r2SCAN gives Pt3GaSi2 (P21/m) an elastic shear modulus of 47.5 GPa, a Young's modulus E of 131 GPa, a negative ratio of transverse to axial strain of 0.38, a theoretical density of 12.8 g/cm3, a bulk modulus −V(∂P/∂V) of 174 GPa and a universal elastic anisotropy index of 1.9. r2SCAN predicts that tetragonal TiV₄Mn₅ (No. 123) has an elastic shear modulus of 84.9 GPa, a Young's modulus E of 182 GPa, a negative ratio of transverse to axial strain of 0.07, a theoretical density of 6.64 g/cm3, a bulk modulus −V(∂P/∂V) of 69.8 GPa and a universal elastic anisotropy index of 0.10. r2SCAN gives trigonal AgBiTeO₆ (No. 163) an elastic shear modulus of 19.5 GPa, a Young's modulus E of 54.0 GPa, a negative ratio of transverse to axial strain of 0.39, a theoretical density of 7.02 g/cm3, a bulk modulus −V(∂P/∂V) of 60.1 GPa and a universal elastic anisotropy index of 4.7. r2SCAN predicts that Hf3In (I4/mmm) has an elastic shear modulus of 64.1 GPa, a Young's modulus E of 161 GPa, a negative ratio of transverse to axial strain of 0.26, a theoretical density of 12.4 g/cm3, a bulk modulus −V(∂P/∂V) of 110 GPa and a universal elastic anisotropy index of 0.57. r2SCAN predicts that Li2CdGeS4 (Pmn21) has an elastic shear modulus of 18.0 GPa, a Young's modulus E of 47.3 GPa, a negative ratio of transverse to axial strain of 0.31, a theoretical density of 3.18 g/cm3, a bulk modulus −V(∂P/∂V) of 41.8 GPa and a universal elastic anisotropy index of 0.25. r2SCAN gives tetragonal BaPdCuSb₂ (No. 129) an elastic shear modulus of 28.9 GPa, a Young's modulus E of 76.2 GPa, a negative ratio of transverse to axial strain of 0.32, a theoretical density of 7.57 g/cm3, a bulk modulus −V(∂P/∂V) of 69.8 GPa and a universal elastic anisotropy index of 0.06. r2SCAN+U+rVV10 gives RbV2Br6 (C2/m) an elastic shear modulus of 8.4 GPa, a Young's modulus E of 22.1 GPa, a negative ratio of transverse to axial strain of 0.31, a theoretical density of 3.78 g/cm3, a bulk modulus −V(∂P/∂V) of 16.9 GPa and a universal elastic anisotropy index of 1.9. r2SCAN+rVV10 gives tetragonal Cs₃Ca₂I₂Br₅ (No. 139) an elastic shear modulus of 8.1 GPa, a Young's modulus E of 21.2 GPa, a negative ratio of transverse to axial strain of 0.31, a theoretical density of 3.90 g/cm3, a bulk modulus −V(∂P/∂V) of 18.6 GPa and a universal elastic anisotropy index of 3.2. r2SCAN predicts that Ta3AlB8 (P6/mmm) has an elastic shear modulus of 166 GPa, a Young's modulus E of 411 GPa, a negative ratio of transverse to axial strain of 0.24, a theoretical density of 10.1 g/cm3, a bulk modulus −V(∂P/∂V) of 264 GPa and a universal elastic anisotropy index of 0.80. r2SCAN gives monoclinic Sc₆CO₃N₂ (No. 12) an elastic shear modulus of 142 GPa, a Young's modulus E of 341 GPa, a negative ratio of transverse to axial strain of 0.20, a theoretical density of 4.34 g/cm3, a bulk modulus −V(∂P/∂V) of 192 GPa and a universal elastic anisotropy index of 0.01. r2SCAN predicts that orthorhombic Mn₃Co (No. 71) has an elastic shear modulus of 69.0 GPa, a Young's modulus E of 172 GPa, a negative ratio of transverse to axial strain of 0.25, a theoretical density of 7.18 g/cm3, a bulk modulus −V(∂P/∂V) of 113 GPa and a universal elastic anisotropy index of 2.3. r2SCAN gives triclinic Cu₄Au₃Al₂ (No. 2) an elastic shear modulus of 33.3 GPa, a Young's modulus E of 93.0 GPa, a negative ratio of transverse to axial strain of 0.40, a theoretical density of 11.8 g/cm3, a bulk modulus −V(∂P/∂V) of 149 GPa and a universal elastic anisotropy index of 6.2. r2SCAN+rVV10 gives monoclinic ZrSeS₂ (No. 11) an elastic shear modulus of 24.1 GPa, a Young's modulus E of 60.1 GPa, a negative ratio of transverse to axial strain of 0.25, a theoretical density of 4.37 g/cm3, a bulk modulus −V(∂P/∂V) of 35.0 GPa and a universal elastic anisotropy index of 2.0. r2SCAN predicts that cubic Ca₆In₂O (No. 225) has an elastic shear modulus of 12.9 GPa, a Young's modulus E of 34.7 GPa, a negative ratio of transverse to axial strain of 0.34, a theoretical density of 3.28 g/cm3, a bulk modulus −V(∂P/∂V) of 36.8 GPa and a universal elastic anisotropy index of 17. r2SCAN+U predicts that monoclinic PbFeO₄ (No. 13) has an elastic shear modulus of 60.7 GPa, a Young's modulus E of 160 GPa, a negative ratio of transverse to axial strain of 0.32, a theoretical density of 7.84 g/cm3, a bulk modulus −V(∂P/∂V) of 148 GPa and a universal elastic anisotropy index of 0.41. r2SCAN+rVV10 predicts that triclinic Cs₂PSe₅ (No. 2) has an elastic shear modulus of 7.0 GPa, a Young's modulus E of 18.1 GPa, a negative ratio of transverse to axial strain of 0.28, a theoretical density of 4.15 g/cm3, a bulk modulus −V(∂P/∂V) of 13.8 GPa and a universal elastic anisotropy index of 1.1. r2SCAN predicts that monoclinic Y₂CrC₂ (No. 12) has an elastic shear modulus of 67.8 GPa, a Young's modulus E of 169 GPa, a negative ratio of transverse to axial strain of 0.24, a theoretical density of 5.16 g/cm3, a bulk modulus −V(∂P/∂V) of 110 GPa and a universal elastic anisotropy index of 0.35. r2SCAN predicts that tetragonal SrIr₂Al₉ (No. 141) has an elastic shear modulus of 56.5 GPa, a Young's modulus E of 145 GPa, a negative ratio of transverse to axial strain of 0.29, a theoretical density of 5.87 g/cm3, a bulk modulus −V(∂P/∂V) of 113 GPa and a universal elastic anisotropy index of 0.16. r2SCAN predicts that monoclinic ordered SrIn₁.₅Ga₀.₅ (No. 8) has an elastic shear modulus of 25.6 GPa, a Young's modulus E of 63.5 GPa, a negative ratio of transverse to axial strain of 0.24, a theoretical density of 5.76 g/cm3, a bulk modulus −V(∂P/∂V) of 40.6 GPa and a universal elastic anisotropy index of 0.29. r2SCAN+rVV10 gives cubic Ca₆In₂NS (No. 225) an elastic shear modulus of 35.2 GPa, a Young's modulus E of 84.0 GPa, a negative ratio of transverse to axial strain of 0.19, a theoretical density of 3.21 g/cm3, a bulk modulus −V(∂P/∂V) of 45.9 GPa and a universal elastic anisotropy index of 0.10. r2SCAN gives hexagonal Hf₃Zr₃NiSb₂ (No. 189) an elastic shear modulus of 77.3 GPa, a Young's modulus E of 193 GPa, a negative ratio of transverse to axial strain of 0.25, a theoretical density of 9.80 g/cm3, a bulk modulus −V(∂P/∂V) of 127 GPa and a universal elastic anisotropy index of 0.14. r2SCAN gives tetragonal Mg₂Rh₄InGe (No. 123) an elastic shear modulus of 86.9 GPa, a Young's modulus E of 222 GPa, a negative ratio of transverse to axial strain of 0.28, a theoretical density of 9.15 g/cm3, a bulk modulus −V(∂P/∂V) of 168 GPa and a universal elastic anisotropy index of 0.05. r2SCAN gives trigonal MgPtSbO₆ (No. 163) an elastic shear modulus of 67.7 GPa, a Young's modulus E of 174 GPa, a negative ratio of transverse to axial strain of 0.29, a theoretical density of 7.12 g/cm3, a bulk modulus −V(∂P/∂V) of 125 GPa and a universal elastic anisotropy index of 0.63. r2SCAN predicts that monoclinic Y₃Rh₄Ga₂ (No. 12) has an elastic shear modulus of 34.2 GPa, a Young's modulus E of 93.4 GPa, a negative ratio of transverse to axial strain of 0.36, a theoretical density of 7.78 g/cm3, a bulk modulus −V(∂P/∂V) of 113 GPa and a universal elastic anisotropy index of 0.35.